compound; space group; functional; ⟨ε_2^inter⟩ (800–2500 nm)
Ti2C; Pnma; r²SCAN; 29